Calculated properties

Compound, Space group, Theory, Atomic volume [Å3/atom]
WPtGe, "P4/nmm, no. 129", DFT-PBEsol, 15.9